Task: estimate the r2SCAN meta-GGA result for a Si-on-Zr substitution adjacent to a Sr-on-Zr substitution in monoclinic zirconia (C1-symmetric defect with net charge -2) (remark: the structure may be metastable in r2SCAN).
Answer: interatomic distance d_Si–O from the defect Si, averaged over 4 adjacent O atoms 1.643 angstrom and net spin magnetic moment 0 μB

Task: estimate the PBEsol at r2SCAN's lattice result for a Li-on-Ga substitution adjacent to a Si-on-Ga substitution in beta-gallium oxide (defect charge -1, Ga_4c and Ga_6c sites, C1 point symmetry).
Answer: interatomic distance d_Si–O from the defect Si, averaged over 4 adjacent O atoms 1.656 angstrom